Calculated properties

Crystal  Symmetry  System  Method  Distance from C to Hf (the nearest Hf among the neighbors of C and of its starting site) [Å]  Stretching force constant between C and Hf (the nearest Hf among the neighbors of C and of its starting site) [eV/Å²]  Distance from C to O (the 5th nearest O among the neighbors of C and of its starting site) [Å]  Stretching force constant between C and O (the 5th nearest O among the neighbors of C and of its starting site) [eV/Å²]  Distance from C to O (the 6th nearest O among the neighbors of C and of its starting site) [Å]  Stretching force constant between C and O (the 6th nearest O among the neighbors of C and of its starting site) [eV/Å²]
monoclinic HfO2  P21/c  C on Hf's site, neutral, C relaxed off the site, like an interstitial beside a vacancy  DFT-PBEsol  2.56  7.9  3.09  -0.9  3.23  -0.9